Relaxed structures from a DFT study of the ligand transfer F* + SiHCl3 → Cl* + SiHFCl2, which hands Cl to a top La atom (originally bonded to 9 F) on LaF3(0001)

They can include metastable forms and reference structures, such as a clean host or a free molecule. Learned potentials proposed many of the starting structures, and made any amorphous part.

A slab (Cl3F81HLa27Si), relaxed in r2SCAN+rVV10 with the first 24 atoms held:
113
Lattice="12.3864 0 0 6.1932 10.727 0 0 0 27.5" pbc="T T F"
F 9.851 0.834 6.003
F 6.738 0.966 6.004
F 1.99 1.778 6.003
F 3.66 4.408 6.004
F 12.938 4.535 6
F 8.18 5.353 6.004
F 9.845 7.982 6
F 6.738 8.114 6.003
F 14.376 8.937 6
F 10.323 3.577 6.57
F 16.513 7.152 6.57
F 10.322 10.725 6.57
F 0 0 7.025
F 6.193 3.575 7.03
F 12.386 7.151 7.018
La 8.314 2.275 7.205
La 4.007 2.389 7.205
La 12.455 2.486 7.204
La 14.505 5.848 7.205
La 10.198 5.968 7.205
La 6.259 6.062 7.205
La 8.312 9.424 7.204
La 16.392 9.543 7.204
La 12.455 9.638 7.205
F 8.255 0.001 8.022
F 2.07 3.578 8.02
F 8.256 7.148 8.02
F 2.278 0.908 8.431
F 5.836 1.139 8.407
F 10.462 1.522 8.412
F 8.488 4.48 8.413
F 12.036 4.725 8.405
F 4.263 5.103 8.404
F 14.657 8.062 8.403
F 5.838 8.298 8.405
F 10.463 8.67 8.401
F 8.086 2.165 9.605
F 12.673 2.368 9.606
F 4.036 2.646 9.612
F 14.282 5.746 9.609
F 6.468 5.911 9.597
F 10.226 6.215 9.605
F 8.102 9.291 9.606
F 12.65 9.498 9.626
F 16.393 9.786 9.605
F 4.109 0.008 10.344
F 4.132 7.155 10.333
F 10.332 3.567 10.369
La 6.169 1.151 10.832
La 10.291 1.215 10.841
La 12.379 4.723 10.838
La 4.106 4.806 10.821
La 8.306 4.771 10.841
La 6.188 8.294 10.822
La 10.283 8.381 10.828
La 14.504 8.351 10.833
La 2.096 1.214 10.886
F 6.198 10.716 10.924
F 6.193 3.575 10.987
F 12.389 7.163 10.996
F 2.081 3.585 11.286
F 8.26 7.144 11.257
F 14.437 10.723 11.275
F 5.91 6.049 12.038
F 4.19 2.063 12.078
F 12.154 2.416 12.058
F 8.474 2.585 12.057
F 10.396 5.666 12.058
F 14.686 6.164 12.063
F 16.614 9.248 12.062
F 12.017 9.666 12.097
F 8.472 9.765 12.078
F 10.207 0.886 13.242
F 4.114 4.473 13.246
F 12.708 4.816 13.238
F 10.142 8.037 13.247
F 6.549 8.344 13.241
F 14.237 8.611 13.232
F 6.464 1.299 13.262
F 8.05 4.99 13.264
F 1.905 1.42 13.389
F 10.347 3.566 13.657
F 16.499 7.168 13.665
F 4.055 0.027 13.869
La 6.086 6.044 14.446
La 4.193 2.347 14.486
La 8.39 2.413 14.464
La 12.311 2.471 14.492
La 10.305 5.837 14.466
La 14.552 5.995 14.467
La 8.34 9.442 14.492
La 16.474 9.436 14.473
La 12.303 9.621 14.48
F 12.394 7.154 14.706
F 6.219 10.705 14.719
F 6.232 3.598 14.821
F 2.104 3.583 14.946
F 8.247 7.092 15.029
F 14.448 10.726 14.987
F 10.339 1.743 15.644
F 5.661 8.081 15.634
F 5.726 0.916 15.674
F 8.825 4.4 15.681
F 11.891 4.553 15.652
F 4.161 5.375 15.651
F 14.917 8.027 15.658
F 10.401 8.84 15.658
F 2.472 0.93 15.955
Cl 12.835 2.08 17.551
Cl 3.843 2.518 17.579
Cl 7.985 9.663 17.553
Si 2.255 1.053 17.683
H 2.435 0.932 19.138

A slab (Cl3F81HLa27Si), relaxed in r2SCAN+rVV10 with the first 24 atoms held:
113
Lattice="12.3864 0 0 6.1932 10.727 0 0 0 27.5" pbc="T T F"
F 9.851 0.834 6.003
F 6.738 0.966 6.004
F 1.99 1.778 6.003
F 3.66 4.408 6.004
F 12.938 4.535 6
F 8.18 5.353 6.004
F 9.845 7.982 6
F 6.738 8.114 6.003
F 14.376 8.937 6
F 10.323 3.577 6.57
F 16.513 7.152 6.57
F 10.322 10.725 6.57
F 0 0 7.025
F 6.193 3.575 7.03
F 12.386 7.151 7.018
La 8.314 2.275 7.205
La 4.007 2.389 7.205
La 12.455 2.486 7.204
La 14.505 5.848 7.205
La 10.198 5.968 7.205
La 6.259 6.062 7.205
La 8.312 9.424 7.204
La 16.392 9.543 7.204
La 12.455 9.638 7.205
F 8.255 0.005 8.006
F 2.072 3.574 8.008
F 8.251 7.147 8.011
F 2.272 0.899 8.414
F 5.833 1.157 8.435
F 10.47 1.519 8.421
F 8.468 4.469 8.417
F 12.039 4.748 8.398
F 4.277 5.095 8.407
F 14.635 8.054 8.392
F 5.839 8.311 8.417
F 10.482 8.651 8.394
F 8.109 2.151 9.626
F 12.673 2.432 9.594
F 4.002 2.626 9.626
F 14.339 5.717 9.602
F 6.455 5.933 9.619
F 10.164 6.174 9.606
F 8.158 9.267 9.609
F 12.658 9.562 9.622
F 16.324 9.764 9.596
F 10.331 3.561 10.431
F 16.518 7.173 10.387
F 10.318 10.72 10.404
F 12.39 7.153 10.732
F 6.199 10.72 10.677
La 2.094 1.225 10.83
La 10.282 1.194 10.844
La 12.394 4.728 10.817
La 4.093 4.811 10.824
La 6.206 8.302 10.833
La 10.286 8.352 10.812
La 14.482 8.368 10.803
La 6.186 1.139 10.888
F 6.179 3.571 10.926
La 8.301 4.768 10.851
F 2.091 3.574 11.226
F 8.238 7.132 11.229
F 8.249 0.011 11.267
F 4.267 2.037 12.123
F 12.135 2.282 12.054
F 8.401 2.622 12.104
F 10.503 5.722 12.079
F 5.849 5.996 12.096
F 14.583 6.233 12.067
F 16.723 9.354 12.053
F 12.053 9.517 12.119
F 8.361 9.85 12.09
F 9.858 8.028 13.147
F 12.908 4.533 13.156
F 14.391 8.86 13.156
F 10.131 0.941 13.298
F 1.966 1.532 13.301
F 3.86 4.428 13.262
F 8.089 5.137 13.267
F 6.521 8.306 13.286
F 6.553 1.121 13.414
F 10.368 3.644 13.706
F 16.428 7.162 13.715
F 12.401 7.132 14.047
F 10.448 10.666 13.976
La 12.33 2.495 14.45
La 16.46 9.444 14.444
La 4.036 2.295 14.511
La 8.423 2.449 14.525
La 14.483 5.878 14.472
La 10.225 5.985 14.489
La 6.064 6.066 14.49
La 8.38 9.51 14.469
La 12.499 9.488 14.53
F 6.198 10.72 14.606
F 6.17 3.578 14.657
F 8.335 0.032 15.139
F 2.064 3.508 15.178
F 8.133 7.178 15.165
F 12.07 4.827 15.527
F 14.526 8.038 15.531
F 10.511 8.422 15.513
F 2.53 0.737 15.71
F 10.474 1.878 15.712
F 8.782 4.501 15.677
F 4.133 5.365 15.667
F 5.524 8.108 15.708
F 5.853 1.068 15.979
Cl 7.813 2.186 17.582
Cl 4.336 2.556 17.574
Si 5.983 1.187 17.73
Cl 12.373 9.777 17.658
H 5.876 1.163 19.198

A slab (Cl3F81HLa27Si), relaxed in r2SCAN+rVV10 with the first 24 atoms held:
113
Lattice="12.3864 0 0 6.1932 10.727 0 0 0 27.5" pbc="T T F"
F 9.851 0.834 6.003
F 6.738 0.966 6.004
F 1.99 1.778 6.003
F 3.66 4.408 6.004
F 12.938 4.535 6
F 8.18 5.353 6.004
F 9.845 7.982 6
F 6.738 8.114 6.003
F 14.376 8.937 6
F 10.323 3.577 6.57
F 16.513 7.152 6.57
F 10.322 10.725 6.57
F 0 0 7.025
F 6.193 3.575 7.03
F 12.386 7.151 7.018
La 8.314 2.275 7.205
La 4.007 2.389 7.205
La 12.455 2.486 7.204
La 14.505 5.848 7.205
La 10.198 5.968 7.205
La 6.259 6.062 7.205
La 8.312 9.424 7.204
La 16.392 9.543 7.204
La 12.455 9.638 7.205
F 8.257 0.002 8.008
F 2.066 3.575 8.008
F 8.255 7.15 8.009
F 2.272 0.899 8.414
F 5.833 1.156 8.416
F 10.473 1.52 8.415
F 8.467 4.473 8.413
F 12.033 4.739 8.41
F 4.277 5.097 8.413
F 14.653 8.05 8.412
F 5.834 8.31 8.413
F 10.474 8.666 8.409
F 8.116 2.136 9.609
F 12.676 2.396 9.607
F 3.984 2.631 9.61
F 14.316 5.707 9.61
F 6.475 5.958 9.607
F 10.174 6.202 9.605
F 8.122 9.282 9.605
F 12.672 9.542 9.609
F 16.363 9.78 9.605
F 10.325 3.574 10.382
F 16.515 7.155 10.385
F 10.321 10.725 10.384
F 0 0.002 10.843
La 6.19 1.142 10.841
La 2.106 1.217 10.841
La 10.283 1.216 10.841
La 12.387 4.72 10.835
La 4.092 4.796 10.839
La 8.3 4.787 10.836
F 12.388 7.15 10.846
La 6.193 8.297 10.835
La 10.284 8.367 10.837
La 14.49 8.367 10.839
F 6.192 3.573 10.872
F 8.258 0.001 11.284
F 2.069 3.577 11.288
F 8.255 7.149 11.274
F 4.253 2.106 12.074
F 12.101 2.4 12.069
F 8.427 2.624 12.07
F 10.453 5.695 12.062
F 5.904 5.984 12.068
F 14.612 6.206 12.071
F 16.647 9.282 12.065
F 12.096 9.549 12.074
F 8.413 9.782 12.067
F 10.086 8.034 13.242
F 10.13 0.901 13.269
F 6.557 1.167 13.268
F 1.907 1.503 13.27
F 3.933 4.467 13.262
F 12.748 4.739 13.26
F 8.1 5.089 13.259
F 6.543 8.328 13.261
F 14.305 8.682 13.263
F 10.325 3.584 13.671
F 4.132 7.148 13.668
F 10.33 10.711 13.697
La 4.077 2.266 14.476
La 8.386 2.402 14.475
La 12.317 2.497 14.474
La 10.266 5.862 14.463
La 14.577 5.964 14.474
La 6.124 6.057 14.473
La 16.472 9.422 14.469
La 8.365 9.546 14.468
La 12.347 9.643 14.49
F 12.393 7.157 14.632
F 12.385 0.008 14.67
F 6.195 3.576 14.664
F 8.275 0.01 15.114
F 2.067 3.573 15.104
F 8.247 7.152 15.108
F 10.387 8.856 15.639
F 2.545 0.828 15.682
F 5.648 0.971 15.681
F 10.4 1.807 15.682
F 8.728 4.425 15.67
F 11.848 4.561 15.674
F 4.203 5.353 15.675
F 14.943 7.982 15.666
F 5.656 8.112 15.674
H 10.582 6.992 17.369
Cl 12.59 9.073 17.725
Si 10.852 8.123 18.262
Cl 9.285 9.402 18.395
Cl 11.194 7.361 20.116

A slab (ClF80La27), relaxed in r2SCAN+rVV10 with the first 24 atoms held:
108
Lattice="12.3864 0 0 6.1932 10.727 0 0 0 27.5" pbc="T T F"
F 9.851 0.834 6.003
F 6.738 0.966 6.004
F 1.99 1.778 6.003
F 3.66 4.408 6.004
F 12.938 4.535 6
F 8.18 5.353 6.004
F 9.845 7.982 6
F 6.738 8.114 6.003
F 14.376 8.937 6
F 10.323 3.577 6.57
F 16.513 7.152 6.57
F 10.322 10.725 6.57
F 0 0 7.025
F 6.193 3.575 7.03
F 12.386 7.151 7.018
La 8.314 2.275 7.205
La 4.007 2.389 7.205
La 12.455 2.486 7.204
La 14.505 5.848 7.205
La 10.198 5.968 7.205
La 6.259 6.062 7.205
La 8.312 9.424 7.204
La 16.392 9.543 7.204
La 12.455 9.638 7.205
F 8.255 0.003 8.004
F 2.066 3.571 8.009
F 8.256 7.151 8.011
F 2.269 0.894 8.405
F 5.837 1.161 8.431
F 10.476 1.501 8.388
F 8.45 4.473 8.396
F 12.039 4.748 8.391
F 4.287 5.074 8.409
F 14.631 8.057 8.408
F 5.85 8.329 8.418
F 10.479 8.664 8.409
F 8.148 2.123 9.622
F 12.653 2.409 9.601
F 3.97 2.589 9.623
F 14.343 5.715 9.6
F 6.458 5.985 9.615
F 10.162 6.179 9.61
F 8.168 9.296 9.625
F 12.651 9.574 9.632
F 16.33 9.754 9.608
F 10.321 3.571 10.341
F 4.132 7.153 10.384
F 4.134 0.004 10.483
F 6.207 3.58 10.723
F 12.386 7.141 10.7
F 18.564 10.723 10.68
La 2.085 1.213 10.819
La 10.28 1.212 10.795
La 12.386 4.719 10.806
La 4.096 4.782 10.827
La 8.305 4.786 10.807
La 6.204 8.3 10.839
La 10.294 8.356 10.834
La 14.48 8.361 10.837
La 6.208 1.153 10.873
F 2.077 3.586 11.178
F 8.243 7.153 11.199
F 14.452 10.708 11.259
F 4.388 2.163 12.134
F 12.019 2.37 12.075
F 8.422 2.699 12.109
F 10.515 5.629 12.096
F 5.819 5.951 12.111
F 14.621 6.261 12.076
F 16.703 9.221 12.082
F 12.073 9.453 12.132
F 8.325 9.872 12.128
F 9.934 0.899 13.166
F 2.069 1.845 13.16
F 12.882 4.524 13.173
F 8.204 5.291 13.171
F 9.765 8.035 13.174
F 6.691 0.896 13.311
F 3.813 4.623 13.316
F 6.447 8.158 13.349
F 14.497 8.609 13.34
F 0.081 0.111 13.729
F 12.257 7.14 13.713
F 6.259 3.428 13.851
F 4.136 0.011 14.167
F 10.351 3.584 14.166
La 16.693 9.622 14.443
La 8.339 2.259 14.493
La 12.492 2.431 14.458
La 4.05 2.469 14.514
La 6.218 5.764 14.475
La 10.21 6.03 14.481
La 14.285 6.032 14.452
La 8.228 9.501 14.522
La 12.45 9.47 14.536
F 4.142 7.151 14.695
F 14.457 3.705 15.236
F 8.116 7.124 15.233
F 14.608 10.587 15.168
F 1.965 0.983 15.539
F 10.723 1.26 15.555
F 8.16 4.406 15.554
F 12.141 5.144 15.553
F 10.558 8.345 15.555
F 4.749 4.479 15.749
F 13.774 7.875 15.784
F 6.168 9.168 15.782
Cl 6.032 1.298 16.304

A slab (Cl3F81HLa27Si), relaxed in r2SCAN+rVV10 with the first 24 atoms held:
113
Lattice="12.3864 0 0 6.1932 10.727 0 0 0 27.5" pbc="T T F"
F 9.851 0.834 6.003
F 6.738 0.966 6.004
F 1.99 1.778 6.003
F 3.66 4.408 6.004
F 12.938 4.535 6
F 8.18 5.353 6.004
F 9.845 7.982 6
F 6.738 8.114 6.003
F 14.376 8.937 6
F 10.323 3.577 6.57
F 16.513 7.152 6.57
F 10.322 10.725 6.57
F 0 0 7.025
F 6.193 3.575 7.03
F 12.386 7.151 7.018
La 8.314 2.275 7.205
La 4.007 2.389 7.205
La 12.455 2.486 7.204
La 14.505 5.848 7.205
La 10.198 5.968 7.205
La 6.259 6.062 7.205
La 8.312 9.424 7.204
La 16.392 9.543 7.204
La 12.455 9.638 7.205
F 2.059 3.569 8.008
F 8.254 7.159 8.01
F 14.458 10.725 8.003
F 2.278 0.893 8.408
F 5.845 1.172 8.426
F 10.469 1.524 8.409
F 8.45 4.471 8.406
F 12.024 4.726 8.42
F 4.285 5.081 8.398
F 14.659 8.054 8.417
F 5.836 8.312 8.413
F 10.472 8.672 8.42
F 8.148 2.115 9.617
F 12.649 2.338 9.611
F 3.958 2.611 9.608
F 14.331 5.687 9.585
F 6.469 5.984 9.607
F 10.139 6.195 9.597
F 8.1 9.324 9.63
F 12.692 9.578 9.608
F 16.4 9.79 9.616
F 10.312 3.592 10.408
F 16.5 7.139 10.381
F 10.354 10.722 10.401
F 6.187 3.57 10.746
F 12.385 7.154 10.715
La 2.12 1.193 10.833
La 10.295 1.233 10.836
La 12.394 4.73 10.842
La 4.082 4.777 10.806
La 8.282 4.795 10.824
La 6.173 8.286 10.836
La 10.29 8.358 10.845
La 14.476 8.365 10.839
La 6.219 1.146 10.868
F 6.196 10.716 10.981
F 14.433 3.55 11.231
F 8.248 7.18 11.255
F 14.482 10.717 11.311
F 14.524 6.198 12.028
F 4.289 2.115 12.09
F 12.073 2.456 12.07
F 8.35 2.622 12.087
F 10.507 5.77 12.055
F 5.892 5.938 12.076
F 16.609 9.207 12.068
F 12.135 9.486 12.072
F 8.518 9.803 12.112
F 3.678 4.434 13.158
F 8.177 5.294 13.168
F 10.213 0.893 13.272
F 6.625 1.002 13.306
F 1.89 1.524 13.272
F 12.691 4.747 13.302
F 10.182 8.09 13.298
F 6.537 8.367 13.281
F 14.305 8.524 13.316
F 10.221 3.584 13.679
F 4.179 7.052 13.701
F 4.223 0.096 13.831
F 6.174 3.577 14.133
La 14.57 5.951 14.441
La 16.558 9.358 14.443
La 8.315 2.315 14.51
La 3.985 2.431 14.487
La 12.228 2.474 14.467
La 10.239 5.857 14.456
La 6.236 6.011 14.49
La 8.433 9.612 14.502
La 12.356 9.562 14.496
F 12.389 7.111 14.692
F 6.207 10.72 14.76
F 14.557 10.592 15.046
F 14.326 3.602 15.139
F 8.297 7.223 15.115
F 4.285 5.016 15.539
F 8.394 4.498 15.551
F 2.535 0.906 15.701
F 10.332 1.804 15.71
F 11.655 4.467 15.706
F 15.083 7.902 15.735
F 5.658 8.015 15.715
F 10.404 8.965 15.71
Cl 5.991 1.334 16.291
F 13.013 8.847 17.027
Cl 13.721 6.017 17.624
Si 13.905 8.008 18.055
H 15.278 8.485 18.14
Cl 13.006 8.291 19.85

A slab (Cl3F81HLa27Si), relaxed in r2SCAN+rVV10 with the first 24 atoms held:
113
Lattice="12.3864 0 0 6.1932 10.727 0 0 0 27.5" pbc="T T F"
F 9.851 0.834 6.003
F 6.738 0.966 6.004
F 1.99 1.778 6.003
F 3.66 4.408 6.004
F 12.938 4.535 6
F 8.18 5.353 6.004
F 9.845 7.982 6
F 6.738 8.114 6.003
F 14.376 8.937 6
F 10.323 3.577 6.57
F 16.513 7.152 6.57
F 10.322 10.725 6.57
F 0 0 7.025
F 6.193 3.575 7.03
F 12.386 7.151 7.018
La 8.314 2.275 7.205
La 4.007 2.389 7.205
La 12.455 2.486 7.204
La 14.505 5.848 7.205
La 10.198 5.968 7.205
La 6.259 6.062 7.205
La 8.312 9.424 7.204
La 16.392 9.543 7.204
La 12.455 9.638 7.205
F 2.068 3.576 7.991
F 8.254 7.151 7.993
F 14.45 10.725 7.984
F 2.26 0.881 8.402
F 5.825 1.173 8.431
F 10.495 1.499 8.411
F 8.442 4.455 8.425
F 12.028 4.767 8.412
F 4.3 5.094 8.422
F 14.641 8.035 8.422
F 5.825 8.332 8.427
F 10.496 8.666 8.411
F 8.186 2.057 9.612
F 12.681 2.471 9.592
F 3.91 2.588 9.608
F 14.384 5.687 9.608
F 6.467 6.045 9.618
F 10.1 6.177 9.612
F 8.194 9.248 9.61
F 12.682 9.621 9.623
F 16.282 9.732 9.612
F 4.132 0.007 10.518
F 12.388 0.009 10.518
F 6.208 3.556 10.544
F 10.314 3.568 10.463
F 4.138 7.152 10.616
F 12.369 7.154 10.567
La 2.074 1.227 10.805
La 10.285 1.181 10.824
La 4.108 4.744 10.831
La 12.401 4.742 10.836
La 8.274 4.799 10.845
La 6.226 8.337 10.84
La 10.286 8.345 10.831
La 14.447 8.368 10.849
La 6.223 1.155 10.863
F 14.455 3.594 11.256
F 8.238 7.143 11.287
F 14.462 10.714 11.342
F 12.1 2.314 12.042
F 4.385 2.24 12.09
F 8.32 2.654 12.076
F 10.514 5.71 12.084
F 5.976 5.759 12.092
F 14.428 6.234 12.078
F 12.122 9.434 12.099
F 16.772 9.434 12.072
F 8.278 9.828 12.079
F 2.083 1.769 13.151
F 9.824 8.082 13.176
F 6.615 0.927 13.307
F 10.059 1.121 13.291
F 12.666 4.535 13.273
F 3.767 4.681 13.281
F 8.313 5.053 13.319
F 6.422 8.071 13.288
F 14.568 8.655 13.3
F 0.114 0.011 13.642
F 12.318 7.214 13.667
F 6.159 3.445 13.781
F 4.125 0.013 14.129
La 12.458 2.295 14.431
La 8.22 2.367 14.469
La 4.009 2.471 14.483
La 6.193 5.78 14.47
La 14.29 6.032 14.471
La 10.348 6.079 14.495
La 8.237 9.462 14.489
La 12.475 9.513 14.518
La 16.688 9.629 14.459
F 10.341 3.586 14.589
F 4.135 7.158 14.679
F 14.612 10.717 15.11
F 14.382 3.653 15.171
F 8.178 7.073 15.155
F 1.933 0.924 15.522
F 10.611 8.372 15.551
F 11.036 0.929 15.69
F 7.719 4.334 15.74
F 4.634 4.512 15.702
F 12.284 5.453 15.677
F 13.891 7.989 15.728
F 6.2 9.002 15.713
Cl 5.968 1.318 16.292
F 9.706 5.482 17.057
Cl 9.332 2.598 17.626
Si 8.917 4.541 18.085
H 7.499 4.86 18.164
Cl 9.78 4.921 19.88
